Computed values

gallium antimonide (110) with a tantalum digermanide overlayer was studied in r²SCAN, where its interface energy equals 1.11 J m-2.
lanthanum oxychloride (001) with a ruthenium aluminide (110) overlayer was studied in r2SCAN+rVV10 with HSE06 band edges, where its φBn equals 1.79 eV.
Within HSE06 with spin–orbit coupling, In0.6875Ga0.3125As/In0.375Al0.25Ga0.375As on In0.5Al0.5As(001) is found to have an Ec(second layer) - Ec(first layer) of 0.383 eV, an Ev(first layer) - Ev(second layer) of 0.153 eV, a computed band gap Eg of the first layer of 0.479 eV and a computed band gap Eg of the second layer of 1.02 eV.
lead chlorofluoride (001) grown on Ag₅SbS₄(010) was studied in r2SCAN+rVV10, where its work of separation (WoS) equals 0.381 J m-2, its smallest cross-interface atomic separation equals 3.02 Å and its interfacial dipole shift equals 0.0930 eV.
Within r2SCAN+rVV10 with HSE06 band edges, R-3m RbPrSe2(10-14) on P63/mmc MoTe2(0001) (remark: 4f levels left out) is found to have an Ev(film) - Ev(substrate) of -0.00115 eV and an Ec(film) - Ec(substrate) of 1.31 eV.
Within r2SCAN+rVV10 with HSE06 band edges, magnesium silicon nitride (010)/MgPdF₆(011̄2) is found to have an Ev(film) - Ev(substrate) of 2.93 eV and an Ec(film) - Ec(substrate) of 4.28 eV.
monoclinic gallium oxide (100) grown on silver aluminum selenide (101) was studied in r2SCAN+rVV10, where its work of separation (WoS) equals 0.802 J m-2, its smallest cross-interface atomic separation equals 1.80 Å and its interfacial dipole shift equals -1.02 eV.
Within r2SCAN+rVV10 with HSE06 band edges, I4/mmm Ba4Sb2O(101) on Fm-3m KI(100) is found to have an Ev(film) - Ev(substrate) of 2.90 eV and an Ec(film) - Ec(substrate) of -0.859 eV.
P63/mmc Mg(10-10) on Pmmn Cu3Al(001) was studied in r2SCAN+rVV10, where its work of separation (WoS) equals 2.22 J m-2, its smallest cross-interface atomic separation equals 2.51 Å and its contact potential equals -1.14 eV.
Within r2SCAN+rVV10, lithium chloride (001) with a silver(111) overlayer (remark: this method failed a lab check: a work of adhesion's change between two substrates) is found to have an interfacial cleavage energy of 0.370 J m-2, a work of adhesion Wad (at most 2γ_metal) of 0.365 J m-2 and a wetting angle of 135 °.
Within r2SCAN+rVV10 with HSE06 band edges, yttrium orthovanadate (110) with a ruthenium(0001) overlayer is found to have a φBn of 0.594 eV.
Within r2SCAN+rVV10, aluminum(110) grown on Si₃Ge(112) [diamond structure (110)] is found to have a smallest cross-interface atomic separation of 2.50 Å and an interfacial dipole shift of -1.05 eV.